r2SCAN + Boltzmann transport with a constant mean free path predicts that K4P3 (No. 63) (r2SCAN-optimized geometry with lattice parameters a < b < c) (remark: not checked against measurements; without dispersion, so weakly bound layers or chains may lie too far apart) has a transverse orbital magnetoresistance Δρ/ρ at Bλ = 100 T nm (averaged over three axes) of 0.40 %, a transverse orbital magnetoresistance Δρ/ρ at Bλ = 1000 T nm (averaged over three axes) of 32 %, an ordinary (orbital) longitudinal magnetoresistance averaged over three axes at a field–mean-free-path product of 100 T nm of 0.15 % and an ordinary (orbital) longitudinal magnetoresistance averaged over three axes at a field–mean-free-path product of 1000 T nm of 7.6 %.